Hf(HN(CH3)2)(N(CH3)2)2N adsorbed on Hf/N-terminated HfN(100)
functional: rev-vdW-DF2
remark: this method missed its lab check
formation energy ΔEf with respect to solid hafnium and gaseous CH4, NH3 and H2: 0.49 eV

Ru(OH)(ads) on RuAl(110) with Al/Ru termination
functional: optB88-vdW//rev-vdW-DF2
remark: the same calculation in rev-vdW-DF2 missed its lab check
formation energy relative to Ru(s), H2O(g) and H2(g): 0.58 eV

Ga_Si near the a-SiO2/a-InGaZnO4 interface, 0.1 Å into the amorphous SiO2 from interface 1, at a site bonded to 4 O, Fermi level at the VBM of amorphous InGaZnO4, against α-Ga and Si
functional: HISS
remark: one site in one model; a hybrid's energy for a metal is a doubtful reference; not checked against measurements
formation energy of the defect with charge q = 0: 5.29 eV
formation energy of the defect with charge q = -1: 6.77 eV

SiH2CH3 on NbSi2(10-12) with Si termination and an I precoverage of 5.2 per nm², 1.53 nm² surface supercell
functional: r2SCAN+rVV10//rev-vdW-DF2
remark: the same calculation in rev-vdW-DF2 missed its lab check on clean surfaces; the layer rearranges into a higher form than its reference, and a lower one may exist
formation energy relative to CH4(g), SiH4(g) and H2(g): -0.42 eV
ΔE_ads relative to the clean surface (positive = weaker adsorption): 0.46 eV